First-principles data

Ag_1 on Nb(100); r²SCAN+rVV10; distance to the nearest Nb atom (at its lowest site): 2.92 Å; height above the clean surface's outermost atom (at its lowest site): 1.96 Å; Bader charge (at its lowest site): -0.63 e; magnitude of its Hirshfeld spin moment (at its lowest site): 0.00 μB